Computed values

At the LMBJ level, Sr3SSe2 [P-3m1] (uniaxial strain ∥ [1-100]: +1%) shows a calculated band gap of 3.22 eV.
At the HSE level, TaMoCo6 [P-6m2] shows a calculated band gap of 0.00 eV.